| compound | symmetry | system | functional | remark | result | experiment |
|---|---|---|---|---|---|---|
| trigonal W₂ReO₉ | P3̄m1, No. 164 | - | r²SCAN+rVV10 | - | N(E) within ~0.4 eV of EF 0.144 states/eV per atom | - |
| rhombohedral ordered Cd₀.₅Zn₀.₅Te | R3m, No. 160 | ε_biax = -1.2% in the (0001) plane | GGA-PBE | - | lattice parameter a 4.465 Å; length of lattice vector c 22.45 Å; calculated density 5.565 g/cm3; ⟨dNN⟩ 2.716 Å; shortest bond length from Cd to its first coordination sphere 2.811 Å; longest center-to-vertex distance in the Cd coordination polyhedron 2.849 Å | - |
| orthorhombic antimony sulfobromide | Pnma, No. 62 | ε_biax = +0.75% in the (001) plane | PBE+D3(BJ) | - | lowest q = 0 optical phonon frequency ν_opt (minus sign if imaginary) 28.24 cm^-1; average high-frequency dielectric constant 8.708; polarization-averaged long-wavelength refractive index 2.951 | - |
| monoclinic ordered Mg₀.₁₂₅Cd₀.₁₂₅Zn₀.₇₅O | Cm, No. 8 | ε_biax = +0.5% in the (001) plane | GGA-PBEsol | - | computed electronic band gap 0.74 eV | - |
| In4GaAs2P3 | I-4m2 | - | GGA-PBE | without LO-TO splitting | highest-frequency Γ mode without LO–TO splitting 315 cm^-1 | - |
| trigonal Hf₂Sn₂PtTe₁₀ | P3m1, No. 156 | - | rev-vdW-DF2 | - | computed electronic band gap 0.00 eV | - |
| sphalerite-type cadmium telluride | - | uniaxially strained by -1% along [001] | HSE | - | computed electronic band gap 1.14 eV | unstrained CdTe (sphalerite, F-43m): band gap 1.5 eV (at Γ) |
| monoclinic ordered Sn₀.₁₂₅Si₀.₃₇₅Ge₀.₅ | Cm, No. 8 | - | r²SCAN | - | volume per atom 23.0 Å³ per atom | - |
| trigonal GaAl₂Sb₂As | P3m1, No. 156 | - | GGA-PBEsol | - | lowest q = 0 optical phonon frequency ν_opt (minus sign if imaginary) 43.94 cm^-1 | - |
| CoNiSi4 | P4/mmm | +1% biaxial strain in the (001) plane | GGA-PBEsol | - | lattice parameter a 3.806 Å; length of lattice vector c 5.282 Å; calculated density 4.992 g/cm3; ⟨dNN⟩ 2.309 Å; shortest bond length from Co to its first coordination sphere 2.305 Å; longest center-to-vertex distance in the Co coordination polyhedron 2.305 Å | - |
| tetragonal YBaCuRuO₅ | P4mm, No. 99 | ε_biax = +0.8% in the (001) plane | PET-OMat-S (machine-learned potential) | - | volume per atom 13.4 Å³ per atom | - |
| Pb2ZrTiO6 | P4mm | - | r²SCAN | - | formation energy per atom -2.68 eV per atom | - |
| rhombohedral TiMo₂Ni₉ | R3m, No. 160 | uniaxially strained by -1% along [0001] | LDA | - | computed electronic band gap 0.00 eV | - |
| orthorhombic Ti₂TaWAl₈ | Imm2, No. 44 | - | PET-OMat-S (machine-learned potential) | - | shear modulus (VRH average) 68.86 GPa; VRH-averaged elastic modulus E 173.9 GPa | - |
| rhombohedral ReSSe | R3m, No. 160 | - | PBE+D3(BJ) | - | formation energy per atom -0.26 eV per atom | - |
| simple cubic arsenic | - | - | PW91 | - | N(E) within ~0.2 eV of EF 0.429 states/eV per atom | - |